DFT results

According to DFT-r2SCAN, IrCu2Zn2 (C2/c) has a states at the Fermi level of 0.35 per eV per atom. At the DFT-r2SCAN level, Hf5Sn3Ge (P63/mcm) shows a states at the Fermi level of 0.41 per eV per atom. At the DFT-r2SCAN level, Ni2CuZn5 (I4/mmm) shows a states at the Fermi level of 0.39 per eV per atom. According to DFT-r2SCAN, monoclinic Mn10 N8 Zn1 (C2/m) has a states at the Fermi level of 0.35 per eV per atom. At the DFT-r2SCAN level, monoclinic As3 C3 Nb4 Zr2 (C2/c) shows a states at the Fermi level of 0.25 per eV per atom. At the DFT-r2SCAN level, orthorhombic Ag2 Au1 (Cmcm) shows a states at the Fermi level of 0.27 per eV per atom. According to DFT-r2SCAN, monoclinic Mo2 Ti1 V6 (C2/m) has a states at the Fermi level of 1.21 per eV per atom. At the DFT-r2SCAN level, orthorhombic In4 Ir1 Sr1 (Pmma) shows a states at the Fermi level of 0.23 per eV per atom. According to DFT-r2SCAN, tetragonal Ag1 As4 Ba2 Cu3 (P-4m2) has a states at the Fermi level of 0.41 per eV per atom. At the DFT-r2SCAN level, tetragonal Bi2 In1 P2 Pt7 (I4/mmm) shows a states at the Fermi level of 0.25 per eV per atom. According to DFT-r2SCAN, tetragonal Ag2 In1 Rh1 (P4/mmm) has a states at the Fermi level of 0.22 per eV per atom. According to DFT-r2SCAN, hexagonal Ca1 Mg3 (P6_3/mmc) has a states at the Fermi level of 0.51 per eV per atom. According to DFT-r2SCAN, orthorhombic Ga1 In5 (Cmmm) has a states at the Fermi level of 0.42 per eV per atom. At the DFT-r2SCAN level, Ca3Y (P-6m2) shows a states at the Fermi level of 0.52 per eV per atom. At the r²SCAN+rVV10 level, laitakarite (Bi4Se3) (R-3m) shows a states at the Fermi level of 0.045 per eV per atom. According to DFT-r2SCAN, tetragonal Ga1 Pt4 Sc2 Si3 (P-4m2) has a states at the Fermi level of 0.50 per eV per atom.